Simulation summary

Within HSE06, Ga$_5$CuFeBa (C2/m) (remark: doubtful) is found to have an energy of mixing ΔE$_{mix}$ (reference states: BaFe$_2$Ga$_5$ and BaCu$_2$Ga$_5$, both in space group Immm) of -2.834 meV/atom.